With ωB97M-V//ωB97X-D3(BJ), we obtain for the gas-phase dissociative electron attachment e⁻ + InMeCl2 → InMeCl⁻ + Cl (remark: not checked against measurements) a thermochemical threshold energy at 0 K of 1.86 eV. Calculations on the gas-phase dissociative electron attachment e⁻ + GaCl(NMe2)2 → GaCl(NMe2) + NMe2⁻ with ωB97M-V//ωB97X-D3(BJ) (remark: not checked against measurements) yield a thermochemical threshold energy at 0 K of 2.63 eV. Calculations on the gas-phase dissociative ionization e⁻ + isoprene → CH3C(CH2)CCH2⁺ + H + 2 e⁻ (parent molecule: 2-methyl-1,3-butadiene) with ωB97M-V//ωB97X-D3(BJ) yield a thermochemical threshold energy at 0 K of 11.43 eV. Calculations on the gas-phase dissociative ionization e⁻ + BO(OH) → BO + OH⁺ + 2 e⁻ with CCSD(T)//ωB97X-D3(BJ) (remark: not checked against measurements) yield a thermochemical threshold energy at 0 K of 18.98 eV. Calculations on the gas-phase ion-pair formation e⁻ + ZnCl(iPr-amd) → ZnCl⁻ + iPr-amd⁺ (rearranged) + e⁻ (iPr-amd: N,N'-diisopropylacetamidinato) with ωB97M-V//ωB97X-D3(BJ) (remark: not checked against measurements) yield a thermochemical threshold energy at 0 K of 7.15 eV. With r2SCAN-D4//ωB97X-D3(BJ), we obtain for the gas-phase dissociative ionization e⁻ + CH2=CMeCOOMe → CH3OCO + CH3CCH2⁺ + 2 e⁻ (parent molecule: methyl methacrylate) a thermochemical threshold energy at 0 K of 11.58 eV. Calculations on the gas-phase dissociative ionization e⁻ + BMeF → BMe⁺ + F + 2 e⁻ with ωB97M-V//ωB97X-D3(BJ) (remark: not checked against measurements) yield a thermochemical threshold energy at 0 K of 14.67 eV. With B2GP-PLYP-D3(BJ)//ωB97X-D3(BJ), we obtain for the gas-phase dissociative electron attachment e⁻ + AlMe2(hfac) → AlMe(hfac)⁻ + CH3 (hfac: hexafluoroacetylacetonato) (remark: not checked against measurements; a ground state's spin is unsure) a thermochemical threshold energy at 0 K of 1.12 eV. Calculations on the gas-phase dissociative electron attachment e⁻ + PHBr2 → PBr2⁻ + H with B2GP-PLYP-D3(BJ)//ωB97X-D3(BJ) (remark: not checked against measurements) yield a thermochemical threshold energy at 0 K of 1.20 eV. Calculations on the gas-phase dissociative ionization e⁻ + TeMe(SMe) → TeMe⁺ + SMe + 2 e⁻ with PBE0-D3(BJ)//ωB97X-D3(BJ) (remark: not checked against measurements) yield a thermochemical threshold energy at 0 K of 10.48 eV. Calculations on the electron-induced dipolar dissociation of gaseous CH2SH into H⁻ and H2CS⁺ (parent molecule: sulfanylmethyl radical) with PBE0-D3(BJ)//ωB97X-D3(BJ) (remark: not checked against measurements) yield a thermochemical threshold energy at 0 K of 10.61 eV. Calculations on the gas-phase dissociative electron attachment e⁻ + PH2Ph → PH2 + Ph⁻ with ωB97M-V//ωB97X-D3(BJ) (remark: not checked against measurements) yield a thermochemical threshold energy at 0 K of 2.42 eV. Calculations on the gas-phase dissociative ionization e⁻ + RuF3(OH) → RuF2(OH) + F⁺ + 2 e⁻ with PBE0-D3(BJ)//ωB97X-D3(BJ) (remark: not checked against measurements; a ground state's spin is unsure) yield a thermochemical threshold energy at 0 K of 20.90 eV. With PBE0-D3(BJ)//ωB97X-D3(BJ), we obtain for the gas-phase dissociative ionization e⁻ + Cr(acac) → Cr + acac⁺ (rearranged) + 2 e⁻ (acac: acetylacetonato) (remark: not checked against measurements) a thermochemical threshold energy at 0 K of 11.68 eV. With ωB97M-V//ωB97X-D3(BJ), we obtain for the gas-phase dissociative ionization e⁻ + TiCl2(OH) → TiCl2 + OH⁺ + 2 e⁻ (remark: not checked against measurements) a thermochemical threshold energy at 0 K of 17.84 eV. Calculations on the gas-phase dissociative ionization e⁻ + Si(iBu)Cl3 → Si(iBu)Cl2 + Cl⁺ + 2 e⁻ with r2SCAN-D4//ωB97X-D3(BJ) (remark: not checked against measurements) yield a thermochemical threshold energy at 0 K of 17.67 eV.